Calculated properties

At the PBEsol level, a neutral native aluminum interstitial (Al(i)) in Al2AsSb (Pm, monoclinic) (24-atom cell) shows a calculated electronic gap between occupied and empty levels of 0.000 eV.
At the HSE06 level, neutral tin on the cadmium site (Sn(Cd)) in Pb2CdSnS4 (Pmm2, orthorhombic) (32-atom cell) shows a calculated electronic gap between occupied and empty levels of 0.156 eV.
According to HSE06, a magnesium dopant on a silicon site (Mg(Si)) (site 3 of 7) in 21R-SiC (14.3% Mg) has a calculated electronic gap between occupied and empty levels of 0.000 eV.
According to r2SCANh, a neutral lanthanum monovacancy (V(La)) in LaCuO3 (P21/c, monoclinic) (40-atom cell) has a calculated electronic gap between occupied and empty levels of 0.861 eV, a total spin magnetic moment of the cell of 3 μB and a maximum site-projected spin moment of 0.641 μB.
At the HSE06 level, KH3Cu2P2O8F2 (C2/m) shows a calculated electronic gap between occupied and empty levels of 3.891 eV and a maximum site-projected spin moment of 0.805 μB.
According to r²SCAN, a titanium dopant on a copper site (Ti(Cu)) in chalcostibite CuSbS2 (Pnma, orthorhombic) (1 in 8) (remark: doubtful: the moment doesn't fit the electron count, so bands are partly filled on this k-mesh) has a calculated electronic gap between occupied and empty levels of 0.000 eV.
At the LDA level, a neutral In-on-As antisite (site 2 of 5) in In7GaAs5Sb3 (R3m) (48-atom cell) shows a calculated electronic gap between occupied and empty levels of 0.000 eV.
According to r2SCAN+rVV10+SOC, a silicon dopant on a gallium site (Si(Ga)) in V3Ga2C (P4132, cubic) (1 in 8) has a calculated electronic gap between occupied and empty levels of 0.000 eV.
According to PBEsol, SnGe3Si6 (R3m) has a calculated electronic gap between occupied and empty levels of 0.000 eV.
At the HSE06 level, a neutral Na vacancy in Na2Pd3O4 (Immm) (36-atom cell) shows a calculated electronic gap between occupied and empty levels of 0.000 eV.
According to GW (G0W0@r2SCAN), Sn substituting for V in α-Cu3V2O8 (P-1) (1 in 4) has a calculated electronic gap between occupied and empty levels of 1.208 eV.
At the r²SCAN level, a neutral barium monovacancy (V(Ba)) in BaCdS2 (Pnma, orthorhombic) (32-atom cell) shows a calculated electronic gap between occupied and empty levels of 0.000 eV.